With scalar-relativistic r²SCAN, we obtain for an isolated Cl⁰–K⁰ atom pair (state: lowest found, energy reference: free atoms) (remark: not checked against measurements) a potential energy of interaction with the atoms 1 Å apart of 86.59 eV, a potential energy of interaction with the atoms 1.1 Å apart of 57.09 eV, a potential energy of interaction with the atoms 1.2 Å apart of 38.98 eV, a potential energy of interaction with the atoms 1.3 Å apart of 27.72 eV, a potential energy of interaction with the atoms 1.4 Å apart of 19.74 eV and a potential energy of interaction with the atoms 1.5 Å apart of 13.41 eV.